{"compound": "BaPd2Pt", "space_group": "R-3m", "method": "DFT-r2SCAN", "Re(ε) at 633 nm": 1.6, "imaginary dielectric function ε_2(633 nm)": 20}
{"compound": "orthorhombic LaSiP", "space_group": "#63", "method": "DFT-r2SCAN", "5d-projected electron count per La site in the occupied bands": 2.0, "4f-projected electron count per La site in the occupied bands": 0.2, "DOS-weighted average of E − E_F over occupied La 4f states [eV]": -1.90, "3p-projected electron count per Si site in the occupied bands": 2.7, "3p-projected electron count per P site in the occupied bands": 3.7, "DOS-weighted average of E − E_F over occupied P 3p states [eV]": -3.08}